Calculated properties

| compound | symmetry | method | result |
|---|---|---|---|
| Y2CuGa2 | P4/mbm | r²SCAN | average volume of yttrium atoms by Bader partitioning 17.1 Å3; average volume of copper atoms by Bader partitioning 22.4 Å3; average volume of gallium atoms by Bader partitioning 24.0 Å3 |
| SrRhC2 | P41 | r²SCAN | average volume of strontium atoms by Bader partitioning 17.1 Å3; average volume of rhodium atoms by Bader partitioning 20.1 Å3; average volume of carbon atoms by Bader partitioning 12.2 Å3 |
| hexagonal Zr₄PN₃ | P6₃/mmc, No. 194 | r²SCAN | average volume of zirconium atoms by Bader partitioning 12.1 Å3; average volume of phosphorus atoms by Bader partitioning 20.9 Å3; average volume of nitrogen atoms by Bader partitioning 13.0 Å3 |
| Ba3Si3ON5Cl | Cc | r²SCAN | average volume of barium atoms by Bader partitioning 25.4 Å3; average volume of silicon atoms by Bader partitioning 3.2 Å3; average volume of oxygen atoms by Bader partitioning 14.2 Å3; average volume of nitrogen atoms by Bader partitioning 17.7 Å3; average volume of chlorine atoms by Bader partitioning 28.3 Å3 |
| orthorhombic Co₃RuGa₄ | Pmmm, No. 47 | r²SCAN | average volume of cobalt atoms by Bader partitioning 12.1 Å3; average volume of ruthenium atoms by Bader partitioning 16.1 Å3; average volume of gallium atoms by Bader partitioning 11.3 Å3 |
| hexagonal Ta₂FeAl₃ | P6₃/mmc, No. 194 | r²SCAN | average volume of tantalum atoms by Bader partitioning 17.8 Å3; average volume of iron atoms by Bader partitioning 21.4 Å3; average volume of aluminum atoms by Bader partitioning 9.9 Å3 |
| monoclinic La₂Mo₂Ge₂C | C2/m, No. 12 | r²SCAN | average volume of lanthanum atoms by Bader partitioning 21.8 Å3; average volume of molybdenum atoms by Bader partitioning 18.1 Å3; average volume of germanium atoms by Bader partitioning 23.2 Å3; average volume of carbon atoms by Bader partitioning 14.6 Å3 |
| AcIF2 | P-3m1 | r2SCAN+rVV10 | average volume of actinium atoms by Bader partitioning 21.3 Å3; average volume of iodine atoms by Bader partitioning 48.2 Å3; average volume of fluorine atoms by Bader partitioning 13.0 Å3 |
| orthorhombic ZrAg₄ | Pnma, No. 62 | r²SCAN | average volume of zirconium atoms by Bader partitioning 14.6 Å3; average volume of silver atoms by Bader partitioning 18.8 Å3 |
| cubic LaCu₅ | F4̄3m, No. 216 | r²SCAN | average volume of lanthanum atoms by Bader partitioning 19.3 Å3; average volume of copper atoms by Bader partitioning 14.4 Å3 |
| triclinic Ag₅Te₄ | P1̄, No. 2 | r²SCAN | average volume of silver atoms by Bader partitioning 20.4 Å3; average volume of tellurium atoms by Bader partitioning 29.9 Å3 |
| Co2VAl | Fm-3m | r²SCAN | average volume of cobalt atoms by Bader partitioning 15.8 Å3; average volume of vanadium atoms by Bader partitioning 9.6 Å3; average volume of aluminum atoms by Bader partitioning 5.5 Å3 |
| monoclinic Mg₆Ir₃Zn | C2/m, No. 12 | r²SCAN | average volume of magnesium atoms by Bader partitioning 6.4 Å3; average volume of iridium atoms by Bader partitioning 37.3 Å3; average volume of zinc atoms by Bader partitioning 24.4 Å3 |
| Nd2Pd3Ge5 | Ibam | r²SCAN | average volume of neodymium atoms by Bader partitioning 20.1 Å3; average volume of palladium atoms by Bader partitioning 19.7 Å3; average volume of germanium atoms by Bader partitioning 18.3 Å3 |
| monoclinic La₃AlGe | C2/m, No. 12 | r²SCAN | average volume of lanthanum atoms by Bader partitioning 29.2 Å3; average volume of aluminum atoms by Bader partitioning 29.8 Å3; average volume of germanium atoms by Bader partitioning 35.0 Å3 |
| orthorhombic AuInGeSe₃ | Cmcm, No. 63 | r²SCAN | average volume of gold atoms by Bader partitioning 25.7 Å3; average volume of indium atoms by Bader partitioning 16.8 Å3; average volume of germanium atoms by Bader partitioning 18.4 Å3; average volume of selenium atoms by Bader partitioning 28.0 Å3 |
| cubic DyMg | Pm3̄m, No. 221 | r²SCAN | average volume of dysprosium atoms by Bader partitioning 26.8 Å3; average volume of magnesium atoms by Bader partitioning 27.6 Å3 |
| monoclinic RbBiGeO₄ | P2₁/m, No. 11 | r²SCAN | average volume of rubidium atoms by Bader partitioning 27.4 Å3; average volume of bismuth atoms by Bader partitioning 21.5 Å3; average volume of germanium atoms by Bader partitioning 8.1 Å3; average volume of oxygen atoms by Bader partitioning 17.7 Å3 |
| tetragonal Mg₂IrBi | P4/mmm, No. 123 | r²SCAN | average volume of magnesium atoms by Bader partitioning 6.4 Å3; average volume of iridium atoms by Bader partitioning 33.2 Å3; average volume of bismuth atoms by Bader partitioning 36.3 Å3 |
| rhombohedral PbCd₂UO₆ | R3̄, No. 148 | r²SCAN | average volume of lead atoms by Bader partitioning 21.2 Å3; average volume of cadmium atoms by Bader partitioning 16.0 Å3; average volume of uranium atoms by Bader partitioning 14.3 Å3; average volume of oxygen atoms by Bader partitioning 14.6 Å3 |
| orthorhombic BaIrGe₂ | Cmcm, No. 63 | r²SCAN | average volume of barium atoms by Bader partitioning 26.7 Å3; average volume of iridium atoms by Bader partitioning 23.4 Å3; average volume of germanium atoms by Bader partitioning 20.8 Å3 |
| orthorhombic Ti₃V₃Ir₂ | Pmm2, No. 25 | r²SCAN | average volume of titanium atoms by Bader partitioning 10.3 Å3; average volume of vanadium atoms by Bader partitioning 11.7 Å3; average volume of iridium atoms by Bader partitioning 25.0 Å3 |
| orthorhombic Ti₃AlN | Cmcm, No. 63 | r²SCAN | average volume of titanium atoms by Bader partitioning 11.7 Å3; average volume of aluminum atoms by Bader partitioning 22.6 Å3; average volume of nitrogen atoms by Bader partitioning 11.5 Å3 |
| Sr5Co2F16 | Ccce | r2SCAN+U | average volume of strontium atoms by Bader partitioning 16.6 Å3; average volume of cobalt atoms by Bader partitioning 7.1 Å3; average volume of fluorine atoms by Bader partitioning 14.6 Å3 |
| beta-FeSe | P4/nmm | r2SCAN+rVV10 | average volume of iron atoms by Bader partitioning 12.8 Å3; average volume of selenium atoms by Bader partitioning 29.2 Å3 |
| YbMgSi | Pnma | r²SCAN | average volume of ytterbium atoms by Bader partitioning 18.2 Å3; average volume of magnesium atoms by Bader partitioning 7.2 Å3; average volume of silicon atoms by Bader partitioning 40.0 Å3 |
| tetragonal La₂MgNi₄Ge₃ | P4̄m2, No. 115 | r²SCAN | average volume of lanthanum atoms by Bader partitioning 21.1 Å3; average volume of magnesium atoms by Bader partitioning 6.3 Å3; average volume of nickel atoms by Bader partitioning 16.8 Å3; average volume of germanium atoms by Bader partitioning 19.6 Å3 |
| FrSbF6 | R-3 | r²SCAN | average volume of francium atoms by Bader partitioning 40.6 Å3; average volume of antimony atoms by Bader partitioning 8.2 Å3; average volume of fluorine atoms by Bader partitioning 17.1 Å3 |
| tetragonal Rb₂KSbS₄ | I4̄2m, No. 121 | r2SCAN+rVV10 | average volume of rubidium atoms by Bader partitioning 27.6 Å3; average volume of potassium atoms by Bader partitioning 22.1 Å3; average volume of antimony atoms by Bader partitioning 19.1 Å3; average volume of sulfur atoms by Bader partitioning 36.5 Å3 |
| trigonal RbTlRuBr₆ | P312, No. 149 | r2SCAN+rVV10 | average volume of rubidium atoms by Bader partitioning 29.1 Å3; average volume of thallium atoms by Bader partitioning 22.7 Å3; average volume of ruthenium atoms by Bader partitioning 14.9 Å3; average volume of bromine atoms by Bader partitioning 37.4 Å3 |
| Ba2Sr3Si7 | P-62m | r²SCAN | average volume of barium atoms by Bader partitioning 29.7 Å3; average volume of strontium atoms by Bader partitioning 20.2 Å3; average volume of silicon atoms by Bader partitioning 28.4 Å3 |
| cubic CsNa₃Pa₄O₁₂ | Im3̄, No. 204 | r²SCAN | average volume of cesium atoms by Bader partitioning 25.7 Å3; average volume of sodium atoms by Bader partitioning 9.2 Å3; average volume of protactinium atoms by Bader partitioning 15.8 Å3; average volume of oxygen atoms by Bader partitioning 15.8 Å3 |